Simulation summary

crystal & symmetry & case & functional & result \\
\hline
Li4 Mn2 N6 Sr3 & C2/m & - & r²SCAN & D$_{calc}$ 4.32 g/cm³; energy above the convex hull of competing phases 46 meV/atom; E$_{coh}$ per atom 3.88 eV atom⁻¹ \\
Nb6 Zn7 & R$\bar{3}$m & spin-paired calculation & r²SCAN & D$_{calc}$ 8.40 g/cm³; E$_{coh}$ per atom 3.97 eV atom⁻¹; DOS at the Fermi level 0.35 per eV per atom \\
F2 I1 K2 Na1 & P2$_{1}$/m & - & r²SCAN & D$_{calc}$ 2.84 g/cm³; energy above the convex hull of competing phases 88 meV/atom; E$_{coh}$ per atom 3.41 eV atom⁻¹ \\
Bi1 Ca1 F7 & Cmcm & - & r²SCAN & D$_{calc}$ 3.85 g/cm³; energy above the convex hull of competing phases 23 meV/atom; E$_{coh}$ per atom 3.91 eV atom⁻¹ \\
Cd2 Ga2 Sm1 & Pmma & - & r²SCAN & D$_{calc}$ 8.00 g/cm³; energy above the convex hull of competing phases 22 meV/atom; DOS at the Fermi level 0.26 per eV per atom \\
Cs2TlRhF6 & Fm-3m & - & r2SCAN+rVV10 & D$_{calc}$ 5.96 g/cm³; E$_{coh}$ per atom 3.95 eV atom⁻¹ \\
Au1 F8 Sn1 & P$\bar{1}$ & spin-paired calculation & r²SCAN & D$_{calc}$ 5.46 g/cm³; E$_{coh}$ per atom 3.15 eV atom⁻¹ \\
B2 Mg1 Rh2 & Fddd & - & r²SCAN & D$_{calc}$ 6.26 g/cm³; energy above the convex hull of competing phases 63 meV/atom; E$_{coh}$ per atom 5.42 eV atom⁻¹; DOS at the Fermi level 0.06 per eV per atom \\